* ZnInF₅ (space group #15): DFT (r2SCAN) formation energy -2.68 eV per atom
* Ta₂VC (space group #194): SevenNet-0 (machine-learned potential) formation energy -0.29 eV per atom
* Ti₃Mo₂Rh (space group #123): DFT (PBEsol) formation energy -0.37 eV per atom
* TaRu₃Co₂ (space group #187): DFT (r2SCAN) formation energy 0.21 eV per atom
* CaYS₂ (space group #194): DFT (PBEsol) formation energy -2.13 eV per atom
* Ca₂ZnAl₃ (space group #166): DFT (r2SCAN) formation energy -0.35 eV per atom
* InGaSTe (space group #164): PET-MAD-S 1.6+D3(BJ) (machine-learned potential) formation energy -0.50 eV per atom
* HfTaNbAl₉ (space group #42): MACE-MPA-0 (machine-learned potential) formation energy -0.39 eV per atom
* Nb₂PtS₄Se₂ (space group #156): mBEEF (remark: doubtful: it includes the strain energy of another functional's geometry) formation energy -0.74 eV per atom
* Mg₂ZrAu₄Ge (space group #123): rVV10 formation energy -0.41 eV per atom
* WNb₂C₃ (space group #38): mBEEF (remark: doubtful: it includes the strain energy of another functional's geometry) formation energy -0.11 eV per atom
* PbSiC (space group #8): DFT (PBEsol) formation energy 0.64 eV per atom
* K₂Ca₂IBr₅ (space group #38): mBEEF formation energy -2.20 eV per atom
* CuAgGeS₂Te (space group #8): DFT (PBEsol) formation energy -0.21 eV per atom
* In₂Sn (space group #194): MACE-MPA-0 (machine-learned potential) formation energy 0.02 eV per atom
* NaScS₂ (space group #166): DFT (PBEsol) formation energy -1.78 eV per atom